[r²SCAN] rocksalt aluminum nitride, substitutional chlorine on the nitrogen site, 12.5% Cl substitution: length of lattice vector a = 4.216 Å, avg. dopant–NN distance (6 neighbors) = 2.239 Å, relative variation of the volume per atom = 13.85 %
[SCAN+rVV10] VTa2O6 (No. 136) (remark: not the ground state): highest spin moment of any atom = 2.447 μ_B
[PBEsol+DMFT] Mn5Ti6ZrSc4P8 (No. 35): max. long-lived d moment (PM state) = 3.403 μ_B, max. d-shell μ_inst = 3.588 μ_B
[r2SCAN+rVV10] Bi3AgO4Br2 (No. 38), substitutional tin on the bismuth site (site 2 of 3), 1 of 9 replaced: substitutional energy = 0.45 eV
[LDA] TiInAgS3 (No. 63), (010) facet, 22.7 Å thick (remark: doubtful: it includes the strain energy of another functional's geometry): surface energy = 0.54 J/m²
[HSE06] ZnAuSrSi2 (No. 119), neutral strontium vacancy, 25-atom cell, μ_i = μ_i(pure element) (remark: doubtful: it includes the strain energy of another functional's geometry): E_form = 3.54 eV
[r2SCAN+rVV10] Sn6Fe4Mg (No. 121), (100) facet, 9.8 Å thick: calculated band-gap energy = 0.00 eV
[PBEsol] Ir3Mn (No. 221): heat of formation = -0.15 eV atom⁻¹
[HSE06] SnRu5Hf4 (No. 123): calculated band-gap energy = 0.00 eV
[r²SCAN] Zn4KP3 (No. 166), substitutional gallium on the zinc site (4-fold site), 1 of 16 replaced: substitutional energy = 0.66 eV
[PET-MAD-S 1.6 (machine-learned potential)] Ti4Mo5 (I4/mmm): heat of formation = -0.12 eV atom⁻¹
[ωB97X] Ca6Sn2NF (I4/mmm): calculated largest spacing between adjacent energy levels near the Fermi level = 3.947 eV, calculated gap between the highest occupied and lowest unoccupied levels = 3.947 eV
[r²SCAN] wurtzite-stannite copper zinc silicon selenide, substitutional cadmium on the zinc site, 1 of 4 replaced: length of lattice vector a = 7.805 Å, b-axis lattice constant = 6.784 Å, unit-cell parameter c = 6.481 Å, avg. dopant–NN distance (4 neighbors) = 2.641 Å, relative variation of the volume per atom = 1.513 %
[PBEsol] IrPtBaGe2 (No. 119), neutral iridium self-interstitial, 25-atom host supercell: electronic DOS in a window of about ±0.4 eV centered on the Fermi energy = 0.377 states/eV per atom
[PET-OMat-S (machine-learned potential)] Ag6Au (Fmmm): cell volume per atom = 17.8 Å^3/atom
[PBEsol] Mo3WP6As2 (No. 8): electronic DOS in a window of about ±0.4 eV centered on the Fermi energy = 0.195 states/eV per atom, shear modulus (VRH average) = 129.6 GPa, E_Hill = 315.5 GPa, Poisson's ratio (Voigt–Reuss–Hill average) = 0.217, speed of sound (longitudinal, polycrystalline) = 6.922 km s⁻¹, isotropic aggregate V_S = 4.162 km s⁻¹